Calculated properties

GaAl2NP2 (Imm2) / PBEsol / V/N: 17 Å3/atom
tetragonal MgSn2Y (I-42m, No. 121), neutral Y(Mg) defect, 32-atom cell / HSE06 / D(E) averaged from about 0.4 eV below to about 0.4 eV above E_F: 0.234 states/eV per atom
S8Ta5, Nb(Ta) defect (site 1 of 3) in a sheet, 1 in 10 / vdW-DF2 / workfunction: 6.1 eV
monoclinic Pd5PtSc2Si (Cm, No. 8) / PBEsol / V/N: 16 Å3/atom
orthorhombic Ga4InN4Sb (Imm2, No. 44) / PET-OMat-S (machine-learned potential) / E_f: -0.2 eV/atom
tetragonal AlY8 (I4/mmm, No. 139) / LDA / D(E) averaged from about 0.2 eV below to about 0.2 eV above E_F: 1.633 states/eV per atom
MoCo2, (001) film, about 8 Å thick ({0001} on the underlying hexagonal axes) / PBEsol+DMFT / largest long-lived d-shell local moment in the paramagnetic state: 0.433 Bohr magnetons / largest instantaneous d-shell moment m_inst: 1.819 Bohr magnetons / QP mass enhancement: 1.607
orthorhombic Fe2GaMn (010) (Immm, No. 71), 6.0 Å film / PBEsol+DMFT / largest long-lived d-shell local moment in the paramagnetic state: 3.601 Bohr magnetons / largest instantaneous d-shell moment m_inst: 3.744 Bohr magnetons
V9W (P21/m) / r2SCAN+SOC / D(E) averaged from about 0.4 eV below to about 0.4 eV above E_F: 1.441 states/eV per atom
Mg3SnSe4 (I-42m), (100) surface, 12.3 Å film / PBEsol / computed minimum direct band gap: 0.485 eV
triclinic Al2Ga5InSb8 (P1, No. 1), neutral V(Sb) defect (site 2 of 8), 32-atom cell, from the pure elements / optB88-vdW (remark: doubtful: it includes the strain energy of another functional's geometry) / ΔE_f: 1.6 eV
monoclinic AuCl4K5 (100) (C2/m, No. 12), 12.9 Å film / HSE06 / computed band gap: 3.0 eV
Co2SnZr2, slab cut parallel to the (100) plane, about 11 Å thick (on the ordered crystal's own axes), with Mn for the outermost Co / HSE06 (remark: doubtful) / workfunction: 3.9 eV
monoclinic As2Cs2LiNa3 (Pm, No. 6), K(Na) defect (next to 3 As, 1 Li and 2 Na), 1 in 12 / HSE06 / substitutional energy: 0.3 eV
rhombohedral Cl6K3Ti (R-3, No. 148) / HSE06 / max. atomic spin moment m_s: 0.880 Bohr magnetons
monoclinic CsF4Sb (100) (C2, No. 5), 3.8 Å film / SevenNet-0+D3(BJ) (machine-learned potential) / specific surface energy: 0.2 J m⁻²
tetragonal AsO4Ru (I4_1md, No. 109), neutral V(Ru) defect, 24-atom cell / HSEsol (remark: doubtful: the run may have ended in a false, metastable or unconverged electronic or spin state) / D(E) averaged from about 0.4 eV below to about 0.4 eV above E_F: 0.124 states/eV per atom
LaYZn2In2 (P-3m1), (11-20) surface, 4.6 Å film / r2SCAN / specific surface energy: 1.1 J m⁻²
hexagonal AlHfNiPd (P6_3mc, No. 186), neutral V(Ni) defect, 32-atom cell / r2SCAN / D(E) averaged from about 0.4 eV below to about 0.4 eV above E_F: 0.514 states/eV per atom
orthorhombic Mo2V (Cmcm, No. 63) / PET-MAD-S 1.6 (machine-learned potential) / V/N: 15 Å3/atom
monoclinic As8Cd3Ge2Pb2Zn (C2, No. 5) / r2SCAN / average bond length from Zn to its 4 closest atoms: 2.473 Å / average bond length from Cd to its 4 closest atoms: 2.624 Å
trigonal Ag2Co3 (P3m1, No. 156), Pd(Ag) defect (site 3 of 4), 8.33% Pd / PBEsol / lattice constant a: 2.640 Å / c-axis lattice parameter: 21.49 Å / ⟨d⟩ from the doped site to its 12 NNs: 2.716 Å / relative change in mean atomic volume: -0.598 %
orthorhombic Fe2Pt3 (100) (Fdd2, No. 43), 4.6 Å film / r2SCAN / mean nearest-neighbour distance: 2.557 Å / slab thickness d between the centres of the outermost atoms: 2.779 Å / minimum atomic pair distance r_min: 2.546 Å
Hf2VPtSe6Te2 (Pm) / rev-vdW-DF2 / computed band gap: 0.0 eV
HfTiAsP (P63mc), Se substituting for P, 1 in 8 / r2SCAN / lattice constant a: 3.659 Å / c-axis lattice parameter: 12.18 Å / ⟨d⟩ from the doped site to its 6 NNs: 2.624 Å / relative change in mean atomic volume: 0.834 %
Y3Rh2Au3 (P-62m), (10-10) surface, 6.2 Å film / HISS / D(E) averaged from about 0.2 eV below to about 0.2 eV above E_F: 0.411 states/eV per atom
Pd2SnY, slab cut parallel to the (110) plane, about 7 Å thick, with Rh for the outermost Pd / PBEsol / D(E) averaged from about 0.2 eV below to about 0.2 eV above E_F: 0.758 states/eV per atom
tetragonal Cu2La4O (I4/mmm, No. 139), F(O) defect, 1 in 5 / r2SCAN+D4 / substitutional energy: 0.5 eV
triclinic Al2As3Ga6N5 (P1, No. 1), neutral As(i) defect, 32-atom cell, from the pure elements / r2SCAN+SOC (remark: doubtful: it includes the strain energy of another functional's geometry) / ΔE_f: 3.3 eV
tetragonal Hf2ScSi2 (100) (P4/mbm, No. 127), 10.5 Å film / HSE03+SOC (remark: doubtful: it includes the strain energy of another functional's geometry) / specific surface energy: 2.2 J m⁻²
tetragonal MnPPd (P4/nmm, No. 129) / TM / D(E) averaged from about 0.4 eV below to about 0.4 eV above E_F: 0.454 states/eV per atom / spin polarization P close to the Fermi level: -45.40 % / max. atomic spin moment m_s: 2.000 Bohr magnetons
B2 MoW / LDA / D(E) averaged from about 0.4 eV below to about 0.4 eV above E_F: 0.557 states/eV per atom / Voigt–Reuss–Hill shear modulus: 144.0 GPa / polycrystalline Young's modulus (Hill): 374.6 GPa / ν_H: 0.301 / polycrystalline longitudinal sound velocity: 5.747 km/s / v_t (polycrystal): 3.067 km/s